crystal & space group & system & theory & density of states within about 0.4 eV of the Fermi level [states/eV per atom] \\
\hline
monoclinic ordered Sn$_{0.25}$Ge$_{0.75}$ & C2 & - & PBEsol & 0.062 \\
trigonal titanium sesquisulfide (Ti$_2$S$_3$) & P-31c & neutral vacant S site (Va$_\text{S}$), periodic cell with 40 atoms & GFN1-xTB (tight binding) & 2.493 \\
orthorhombic WRuIr$_2$O$_8$ & Cmm2 & neutral H at an interstitial site (H$_\text{i}$), periodic cell with 24 atoms & LDA & 0.461 \\
marcasite-type ruthenium dinitride & - & N-site Br (Br$_\text{N}$), 1 out of 16 & r2SCAN & 0.402 \\